Compound, System, Theory, Remark, Result
bare GaN(10-10), "C atom (bonded to 2 H, C and S) of intact adsorbed EtSH, coverage 1.01 per nm²", r²SCAN+rVV10, "at best metastable, as a reacted form is lower", r(C-H) 1.09 angstrom; internuclear distance of the carbon-carbon bond 1.52 angstrom; r(C-S) 1.84 angstrom; Δz above the uppermost heavy atom of the adsorbate-free surface 3.0 angstrom
pristine InP (110) facet, "C atom (in C2H5Zn; bonded to 2 H, C and Zn) of the adsorbed product of the step ZnEt2 → ZnEt* + Et*, θ = 0.68 nm⁻²", r²SCAN+rVV10, the product may have lower forms, r(C-H) 1.10 angstrom; internuclear distance of the carbon-carbon bond 1.53 angstrom; r(C-Zn) 1.94 angstrom; Δz above the uppermost heavy atom of the adsorbate-free surface 2.2 angstrom
amorphous HfO2 with 6.7 OH per nm², "C atom (bonded to 3 H and Si; one of 3 alike) of intact adsorbed SiMe3F, coverage 0.84 per nm²", r²SCAN+rVV10, "one small patch, and a learned potential made the glass", r(C-H) 1.09 angstrom; r(C-Si) 1.85 angstrom; Δz above the uppermost heavy atom of the adsorbate-free surface 0.0 angstrom
pristine aluminum (111) substrate, "C atom (in C5H7O2; bonded to H and 2 C) of the adsorbed product of the step Cu(acac)2 → Cu(acac)* + acac*, θ = 0.91 nm⁻²", r²SCAN+rVV10, the product may have lower forms, r(C-H) 1.08 angstrom; internuclear distance of the carbon-carbon bond 1.40 angstrom; Δz above the uppermost heavy atom of the adsorbate-free surface 3.7 angstrom
"bare Ge(100), with buckled dimers (p(2×2))", "C atom (in C6H14N; bonded to H, N and 2 C; one of 2 alike) of the adsorbed product of the step SiH3(NiPr2) → SiH3* + NiPr2*, coverage 0.78 per nm²", r²SCAN+rVV10, the product may have lower forms, r(C-H) 1.09 angstrom; r(C-N) 1.47 angstrom; internuclear distance of the carbon-carbon bond 1.53 angstrom; Δz above the uppermost heavy atom of the adsorbate-free surface 1.9 angstrom
"ZnO(0001) (wurtzite, hydroxylated, 5.6 bridging OH/nm²)", "C atom (in C2H6Al; bonded to 3 H and Al; C-Al 2.02 Å) of reacted AlMe3 (split into C2H6Al (on O) and CH3 (on Zn)), θ = 0.92 nm⁻²", r²SCAN+rVV10, the slab has an unscreened polarization field; other products may be lower, r(C-H) 1.10 angstrom; Δz above the uppermost heavy atom of the adsorbate-free surface 1.1 angstrom
pristine ruthenium (0001) substrate, "C atom (bonded to H, O and 2 C; one of 4 alike) of intact adsorbed Ti(OiPr)4, θ = 0.63 nm⁻²", r²SCAN+rVV10, -, r(C-H) 1.12 angstrom; r(C-O) 1.43 angstrom; internuclear distance of the carbon-carbon bond 1.51 angstrom; Δz above the uppermost heavy atom of the adsorbate-free surface 2.8 angstrom
OH-terminated β-Ga2O3(010) with 5.8 terminal and 5.8 bridging hydroxyls per nm², "C atom (in C4H10GaO3; bonded to 2 H, C and Ga; C-C 1.54 Å, C-Ga 1.97 Å) of the adsorbed product of the step O-GaEt2* + O3 → O-GaEt(CH2CH2-OOOH)* (earlier: GaEt3 binds at O-H and loses Et as C2H6), θ = 0.73 nm⁻²", r²SCAN+rVV10, the product may have lower forms, r(C-H) 1.09 angstrom; Δz above the uppermost heavy atom of the adsorbate-free surface 0.6 angstrom
"Si(100)-(2×1) with every dimer capped by one OH and one H, the OH groups aligned on one side of the row", "C atom (in C4H12NSi; bonded to 3 H and C; one of 2 alike) of the adsorbed product of the step O-H* + SiH2(NEt2)2 → O-SiH2(NEt2)* + HNEt2, θ = 0.85 nm⁻²", r²SCAN+rVV10, "the surface is metastable, as it has a lower form; the product may have lower forms", r(C-H) 1.09 angstrom; internuclear distance of the carbon-carbon bond 1.52 angstrom; Δz above the uppermost heavy atom of the adsorbate-free surface 2.6 angstrom
bare AlN(10-10), "C atom (in C2H6N; bonded to 2 H and N, and to N of the surface) of reacted Sn(NMe2)4 (split into C4H12N2Sn (on Al and N), C2H6N (on Al and N) and C2H6N (on Al)), coverage 0.59 per nm²", r²SCAN+rVV10, other products may be lower, r(C-H) 1.10 angstrom; r(C-N) 1.50 angstrom; C–N bond length to the surface 1.48 angstrom; Δz above the uppermost heavy atom of the adsorbate-free surface 1.4 angstrom